| Compound | Space group | Method | Distance to the next valence band [eV] |
|---|---|---|---|
| Sr3Sc2O5Se | P4/mmm, No. 123 | r²SCAN | 0.00 |
| NaSbO2 (sodium antimonite) | C2/c, No. 15 | r²SCAN | 0.71 |
| strontium rhenium nitride SrReN3 | C2/c, No. 15 | r²SCAN | 0.00 |
| barium strontium arsenide BaSr8As6 | R-3, No. 148 | r2SCAN+rVV10 | 0.48 |
| RbSrPO4 | P21/m | r²SCAN | 0.00 |
| sodium tantalum nitride NaTaN2 | R-3m, No. 166 | r²SCAN | 0.00 |
| potassium tantalum vanadium oxide KTaV2O8 | Pnma, No. 62 | r²SCAN | 0.00 |
| cesium protactinium iodide CsPaI6 | R-3m, No. 166 | r2SCAN+rVV10 | 0.70 |